DFT results

Formula & Space group & Functional & Bulk modulus B [GPa] & measured \\
\hline
YNiF$_5$ & C2/c & r2SCAN+U & 100 & - \\
BeV$_2$O$_6$ & P4$_3$2$_1$2 & r2SCAN+U & 3 & - \\
ZnTiTeO$_6$ & P312 & DFT (r2SCAN) & 144 & - \\
MnPd$_4$Cd$_3$ & P2$_1$/m & DFT (r2SCAN) & 131 & - \\
KLa$_3$Hf$_4$Sb$_2$Te$_2$O$_{24}$ & P-3 & DFT (r2SCAN) & 89 & - \\
PdO$_2$ & Pnma & DFT (r2SCAN) & 140 & - \\
rock-salt TiC & - & DFT (r2SCAN) & 264 & bulk modulus 242 GPa (rock-salt) \\
LuAsO3 & Pnma & DFT (r2SCAN) & 124 & - \\
Fe$_3$Al$_3$Si$_2$ & P1 & DFT (r2SCAN) & 151 & - \\
KCa$_2$Zn$_2$C$_6$Cl & P3m1 & r2SCAN+rVV10 & 74 & - \\
Cd$_6$SnSe$_4$S$_4$ & P-42m & r2SCAN+rVV10 & 46 & - \\
Na$_2$ScHf$_2$As$_3$S$_2$ & I4/mmm & DFT (r2SCAN) & 71 & - \\